* MgZn2Cr3O8 (R-3m): r²SCAN+U magnetisation 0.65 T, spin polarisation at Fermi level 100 %
* YPdAg₂ (I4/mmm, #139): r²SCAN electrons per atom (filled shells, Y 4d) 2.2, band centre from the Fermi level (filled shells, Y 4d) -2.89 eV, electrons per atom (filled shells, Pd 4d) 9.4, band centre from the Fermi level (filled shells, Pd 4d) -3.31 eV, electrons per atom (filled shells, Ag 4d) 9.8, band centre from the Fermi level (filled shells, Ag 4d) -5.31 eV